TiGe2TaO6 (space group Fm-3m), at 16 GPa by DFT-PBE -> calculated VBM–CBM gap 0.00 eV